Simulation summary

DD-r2SCAN run on monoclinic HfO2 (P21/c, #14), silver at an interstitial site (Ag_i), ground-state structure at each charge state q (remark: not checked against measurements) finished: ε(2+/+) − Ev = 1.94 eV, pressure coefficient of the (+2/+1) transition level relative to the valence band maximum = 1 meV/GPa, rate of change with pressure of EC − ET for the (+2/+1) level = 7 meV/GPa
scalar-relativistic CCSD(T) run on an isolated pair of neutral Li and Xe atoms, lowest electronic state found, head-on collision, by centre-of-mass energy (remark: not checked against measurements) finished: r_min at 1 eV = 2.143 angstrom, r_min at 3 eV = 1.822 angstrom, r_min at 10 eV = 1.472 angstrom, r_min at 30 eV = 1.135 angstrom, r_min at 100 eV = 0.794 angstrom, r_min at 300 eV = 0.555 angstrom
r²SCAN run on ZnInGaO4 (R3m), Ir on Zn's site finished: dNN(Ir–O) at q = +3 = 1.86 angstrom, displacement of Ir from the lattice site in charge state +3 = 0.18 angstrom, dNN(Ir–O) at q = +2 = 1.94 angstrom, displacement of Ir from the lattice site in charge state +2 = 0.23 angstrom, dNN(Ir–O) at q = +1 = 2.03 angstrom, displacement of Ir from the lattice site in charge state +1 = 0.21 angstrom
HSE06 on r2SCAN geometries run on amorphous Ga-Zn oxide (Ga:Zn = 5:1), O atom (bonded to 3 Ga and 1 Zn at 1.90 to 2.03 Å), defect-free, quenched sample 1 (remark: such values missed their lab check; a learned potential made the glass) finished: ¹⁷O quadrupolar coupling constant C_Q = -1.69 MHz
transition-state theory with Eckart tunneling on ωB97M-V//ωB97X-D3(BJ) run on silyl-transfer reaction Nb(CH3)3Cl2 + Si2H6 → Nb(SiH3)(CH3)3Cl + SiH3Cl in the gas phase (remark: not checked against measurements) finished: log10 of the high-pressure-limit rate constant (cm³ molecule⁻¹ s⁻¹) at 100 °C = -39.4, log10 of the high-pressure-limit rate constant (cm³ molecule⁻¹ s⁻¹) at 200 °C = -34.4, log10 of the high-pressure-limit rate constant (cm³ molecule⁻¹ s⁻¹) at 300 °C = -31.0, log10 of the high-pressure-limit rate constant (cm³ molecule⁻¹ s⁻¹) at 400 °C = -28.6
PBE0-D3(BJ)//ωB97X-D3(BJ) run on the gas-phase ion-pair formation e⁻ + Al(OEt)3 → Al(OEt)2⁻ + OEt⁺ (rearranged) + e⁻ (remark: not checked against measurements) finished: 0 K thermochemical limit for the reaction = 9.56 eV
r2SCAN-D4//ωB97X-D3(BJ) run on the gas-phase dissociative ionization e⁻ + TaO2I → TaOI⁺ + O + 2 e⁻ (remark: not checked against measurements) finished: 0 K thermochemical limit for the reaction = 14.76 eV
r2SCAN+rVV10 run on Si(100)-(2×1), with one H on each dimer atom, carrying the product of Si-H* + RuCpEt(CO)2 → Si-RuEt(CO)2* + CpH, reaction RuEt(CO)2* + H2 → RuH(CO)2* + C2H6 (with further changes of bonds), 1.18 nm² supercell (remark: not checked against measurements; other bonds change too) finished: final-state energy with products adsorbed, relative to reactants at infinite separation = -0.92 eV, reaction energy between isolated reactants and isolated products = -0.68 eV, byproduct desorption energy, E_des = 0.24 eV
r2SCAN+rVV10 on rescaled r2SCAN geometries run on CuAl2 (I4/mcm, #140), one S atom captured by the Al monovacancy (remark: not checked against measurements) finished: log10 of the vacancy concentration per host atom required to trap 50% of the S at 100 °C = -19.8, log10 of the vacancy concentration per host atom required to trap 50% of the S at 400 °C = -11.5, log10 of the vacancy concentration per host atom required to trap 50% of the S at 800 °C = -7.6
RPBE on rev-vdW-DF2 geometries run on one Sr atom on free-standing monolayer 1H-TaS2 with one Ta vacancy (remark: not checked against measurements; the highest hop lies on one face, not in the crossing) finished: Eb for penetration through the sheet, from the most stable site = 1.35 eV
HSE06 (partly with r2SCAN force constants) + T-matrix and Boltzmann transport run on w-AlN, phosphorus replacing aluminum (PAl), q = -2, P relaxed off-site, no electron–phonon scattering, defect density 1e20 cm⁻³, isotropic average (remark: the same calculation in r2SCAN missed its lab check on dopants that give free carriers; the defect's scattering is probably a little low) finished: LTC at 300 K with the defect modelled solely by changes in interatomic force constants = 98.2 W m-1 K-1
r2SCAN+rVV10//rev-vdW-DF2 run on dissociation of adsorbed N2 into 2 adsorbed N atoms on Rh(111) at an O precoverage of 9.9 nm⁻², surface cell area 1.01 nm² (remark: not checked against measurements; the layer rearranges into a higher form than its reference, and a lower one may exist; the search may have missed a lower arrangement of the layer; the slab's lower magnetic state isn't used) finished: ΔE of reaction with adsorbates at infinite separation = 2.22 eV